According to BLYP, hexagonal LaPt2Ag3 (P6/mmm) has a calculated band gap of 0.0 eV.